Computed values

We ran optB88-vdW//rev-vdW-DF2 on N2 on Cl/Mo(110) at an Cl precoverage of 8.9 atoms/nm² (1.12 nm² of surface per periodic cell) (remark: the same calculation in rev-vdW-DF2 missed its lab check on clean surfaces; it binds differently on the clean surface) and found that its change in adsorption energy from the clean surface (positive if weaker) is 1.34 eV.
When O adatom on Rh(211) precovered with 5.6 O atoms per nm² (1.78 nm² of surface per periodic cell) is calculated with rev-vdW-DF2 (remark: this method missed its lab check on clean surfaces; the layer rearranges into a higher form than its reference, and a lower one may exist; the clean surface's cell may differ in width), the change in adsorption energy from the clean surface (positive if weaker) is 0.72 eV.
We ran r2SCAN+rVV10//rev-vdW-DF2 on HCO(ads) on Ru(0001) at a preadsorbed hfac coverage of 1.3 nm⁻² (1.59 nm² cell, hfac: hexafluoroacetylacetonate) (remark: the same calculation in rev-vdW-DF2 missed its lab check on clean surfaces; an adsorbed state may be short-lived; the clean surface's cell may differ in width) and found that its change in adsorption energy from the clean surface (positive if weaker) is 0.00 eV.
We ran RPBE//rev-vdW-DF2 on N2 on O/Ir(111) at an O precoverage of 9.7 atoms/nm² (1.03 nm² of surface per periodic cell) (remark: the same calculation in rev-vdW-DF2 missed its lab check on clean surfaces; the search may have missed a lower arrangement of the layer; it binds differently on the clean surface) and found that its change in adsorption energy from the clean surface (positive if weaker) is 0.24 eV.